DFT results

GaAlAsSb [R3m], +3% biaxial strain in the (0001) plane | GGA-PBE (remark: doubtful: it includes the strain energy of another functional's geometry) | energy relative to the unstrained cell: 2.329 meV/atom
Pb5Hf4ZrO15 [Cmm2], +2% biaxial strain in the (001) plane | GGA-PBE | energy relative to the unstrained cell: 7.429 meV/atom | mean in-plane stress, positive in tension: 3.961 GPa
Ba₂YCu₅S₆ [C2/m, No. 12], (100) plane strained biaxially by -1.5% | MACE-MPA-0 (machine-learned potential) | energy relative to the unstrained cell: 3.295 meV/atom | mean in-plane stress, positive in tension: -1.731 GPa
ordered In₀.₆₂₅Al₀.₃₇₅P₀.₈₇₅As₀.₁₂₅ [Cm, No. 8], (001) plane strained biaxially by -3% | GFN1-xTB (tight binding) | energy relative to the unstrained cell: 11.21 meV/atom | mean in-plane stress, positive in tension: -2.527 GPa
ordered Si₀.₂₅Ge₀.₇₅C [P-43m, No. 215], (111) plane strained biaxially by -3% | GGA-PBEsol | energy relative to the unstrained cell: 35.52 meV/atom | mean in-plane stress, positive in tension: -17.34 GPa
ordered In₀.₃₇₅Ga₀.₆₂₅N [Pm, No. 6], (001) plane strained biaxially by +1.5% | MACE-MPA-0 (machine-learned potential) | energy relative to the unstrained cell: 4.739 meV/atom | mean in-plane stress, positive in tension: 3.788 GPa
wurtzite cadmium(II) selenide [P6₃mc, No. 186], uniaxial [0001] strain of +2% | bond-order (force field) | energy relative to the unstrained cell: 2.370 meV/atom | uniaxial stress, positive in tension: 1.417 GPa
InAl2N3 [Cc], -0.75% biaxial strain in the (010) plane | PET-MAD-S 1.6 (machine-learned potential) | energy relative to the unstrained cell: 1.485 meV/atom | mean in-plane stress, positive in tension: -2.660 GPa
ordered Sn₀.₅Ge₀.₅ [Cm, No. 8], (001) plane strained biaxially by -0.5% | GFN1-xTB (tight binding) | energy relative to the unstrained cell: 0.756 meV/atom | mean in-plane stress, positive in tension: -1.176 GPa
Ru₂CoNiSi₈ [Cm, No. 8], uniaxial [001] strain of -3% | PET-OMat-S (machine-learned potential) | energy relative to the unstrained cell: 5.892 meV/atom | uniaxial stress, positive in tension: -4.427 GPa
ordered WS₀.₇₅Se₀.₅Te₀.₇₅ [Pm, No. 6], (001) plane strained biaxially by +1.5% | rev-vdW-DF2 | energy relative to the unstrained cell: 6.187 meV/atom | mean in-plane stress, positive in tension: 2.881 GPa
diopside (calcium magnesium disilicate), uniaxial [010] strain of -0.75% | rigid-ion Morse (force field) | energy relative to the unstrained cell: 0.262 meV/atom | uniaxial stress, positive in tension: -1.002 GPa
zinc silicon nitride [R3m, No. 160], biaxially strained by +2.4% in the (0001) plane, cell otherwise fixed | DFT-LDA | energy relative to the unstrained cell: 17.08 meV/atom | mean in-plane stress, positive in tension: 10.57 GPa
MnGeO₄ [Cmmm, No. 65], biaxially strained by +2% in the (001) plane, cell otherwise fixed | PET-OMat-S (machine-learned potential) | energy relative to the unstrained cell: 9.341 meV/atom | mean in-plane stress, positive in tension: 7.137 GPa
zeta phase FeZn₁₃, (001) plane strained biaxially by +0.8% | PET-OMAD-S (machine-learned potential) | energy relative to the unstrained cell: 0.757 meV/atom | mean in-plane stress, positive in tension: 1.100 GPa
InPS₄ [I-4, No. 82], uniaxial [100] strain of +3% | MACE-MPA-0 (machine-learned potential) | energy relative to the unstrained cell: 1.466 meV/atom | uniaxial stress, positive in tension: 0.606 GPa
ordered Mg₀.₅Cd₀.₅Te [P-4m2, No. 115], uniaxial [001] strain of -2.4% | SevenNet-l3i5 (machine-learned potential) | energy relative to the unstrained cell: 1.210 meV/atom | uniaxial stress, positive in tension: -0.440 GPa
ordered Hf₀.₂₅Ti₀.₂₅Zr₀.₅O₂ [I-42m, No. 121], (001) plane strained biaxially by +0.75% | PBEsol+U | energy relative to the unstrained cell: 1.918 meV/atom | mean in-plane stress, positive in tension: 3.698 GPa
FeTi₂S₄ [C2/m, No. 12], (001) plane strained biaxially by +3% | SevenNet-0 (machine-learned potential) | energy relative to the unstrained cell: 4.398 meV/atom | mean in-plane stress, positive in tension: 1.224 GPa
8H-carborundum [P6₃mc, No. 186], biaxially strained by +3% in the (0001) plane, cell otherwise fixed | PET-MAD-S 1.6 (machine-learned potential) | energy relative to the unstrained cell: 30.74 meV/atom | mean in-plane stress, positive in tension: 14.99 GPa
wurtzite aluminium nitride [P6₃mc, No. 186], (0001) plane strained biaxially by +1% | MEAM (force field) | energy relative to the unstrained cell: 2.251 meV/atom | mean in-plane stress, positive in tension: 3.377 GPa
zinc-blende ZnS, (001) plane strained biaxially by -1% | PET-OMAD-S (machine-learned potential) | energy relative to the unstrained cell: 1.107 meV/atom | mean in-plane stress, positive in tension: -0.926 GPa
ordered Hf₀.₅Ti₀.₅O₂ [Pmmm, No. 47], (001) plane strained biaxially by -1% | GGA-PBEsol | energy relative to the unstrained cell: 4.564 meV/atom | mean in-plane stress, positive in tension: -6.208 GPa
In₂GaP₂Sb [P3m1, No. 156], strained +4.5% in shear between [0001] and [11-20] | PBE+D3(BJ) | energy relative to the unstrained cell: 4.025 meV/atom | shear stress: 1.058 GPa
dipotassium trisulfide [Cmc2₁, No. 36], (001) plane strained biaxially by +3% | WC | energy relative to the unstrained cell: 5.870 meV/atom | mean in-plane stress, positive in tension: 1.132 GPa
Hg3AsSe4I [P63mc], +3.38% shear strain between [1-100] and [11-20] | PBE+D3(BJ) | energy relative to the unstrained cell: 1.951 meV/atom | shear stress: 0.649 GPa
WMo3C4 [Imm2], +3% shear strain between [001] and [010] | PET-MAD-S 1.6 (machine-learned potential) | energy relative to the unstrained cell: 4.155 meV/atom | shear stress: 4.592 GPa
AlCl3, sheet, +2% biaxial strain in its plane | PET-MAD-S 1.6+D3(BJ) (machine-learned potential) | energy relative to the unstrained cell: 5.516 meV/atom | mean in-plane stress, positive in tension: 1.114 N/m
SnGe₂O₆ [C2, No. 5], (010) plane strained biaxially by +2% | GGA-PBEsol | energy relative to the unstrained cell: 2.148 meV/atom | mean in-plane stress, positive in tension: 1.330 GPa
ordered Cd₀.₂Zn₀.₈S [R3m, No. 160], strained +4.5% in shear between [0001] and [1-100] | Stillinger-Weber (force field) | energy relative to the unstrained cell: 3.520 meV/atom | shear stress: 1.272 GPa
AgCu₂Ga [P4/mmm, No. 123], (001) plane strained biaxially by +1% | GGA-PBEsol (remark: doubtful) | energy relative to the unstrained cell: 0.710 meV/atom
Na₃ClI₂ [P-3m1, No. 164], (0001) plane strained biaxially by +3% | SevenNet-0 (machine-learned potential) | energy relative to the unstrained cell: 4.502 meV/atom | mean in-plane stress, positive in tension: 0.728 GPa